Calculated properties

compound, space group, case, method, result
ordered Ga0.5Al0.5As0.75Sb0.25, No. 6, -, PBEsol, lowest zone-center optical phonon frequency (negative if imaginary) 58.08 cm^-1
ordered ZnS0.5Se0.5, No. 156, +4.5% biaxial strain in the (0001) plane, Stillinger-Weber (force field), strain energy 34.90 meV per atom; average in-plane stress (tensile positive) 5.774 GPa